DFT results

crystal  symmetry  case  functional  remark  Fermi contact term of the ¹¹⁹Sn hyperfine interaction [MHz]  axial component b of the tin-119 hyperfine tensor (A∥ = A$_{iso}$ + 2b) [MHz]
rutile SnO$_{2}$  -  defect pair of a Zn atom occupying a Sn lattice site and a Zn atom occupying a Sn lattice site, charge -3, spin 1/2, about Cs symmetry, nucleus: Sn with 6 O at 2.01 to 2.10 Å, 3.69 Å from the atom with the most spin  r²SCAN on HSE06 geometries  the isotropic part lacks core polarization  19.1  -0.41
beta-Ga2O3  C2/m  Be on Ga's site next to Sn on Ga's site, charge +1, spin 1/2, on the Ga site with 4 O at a mean 1.84 Å and the Ga site with 6 O at a mean 2.00 Å, about Cs symmetry, nucleus: Sn with 6 O at 2.02 to 2.09 Å, part of the defect, 3.58 Å from the atom with the most spin  r²SCAN on HSE06 geometries  the isotropic part lacks core polarization  0.29  -0.64
diamond (C)  -  Sn–vacancy pair, charge +1, spin 1/2, about C2h symmetry, nucleus: Sn with 6 C at 2.09 to 2.10 Å, part of the defect, 2.09 Å from the atom with the most spin  r²SCAN on HSE06 geometries  the isotropic part lacks core polarization  1168  -14.1
hexagonal La$_{2}$O$_{3}$  P$\bar{3}$m1  Sn atom occupying a La lattice site, charge 0, spin 1/2, about C3v symmetry, nucleus: Sn with 4 O at 2.09 to 2.10 Å, part of the defect and with the most spin  DD-PBE0 on HSE06 geometries  this charge is never the stable one; the isotropic part lacks core polarization  -13402  -212
monoclinic HfO$_{2}$  -  defect pair of a Nb atom occupying a Hf lattice site and a Sn atom occupying a Hf lattice site, charge -2, spin 1/2, about C1 symmetry, nucleus: Sn with 3 O at 2.15 to 2.25 Å, part of the defect, 3.22 Å from the atom with the most spin  DFT-HSE06  the isotropic part lacks core polarization  200  -1.70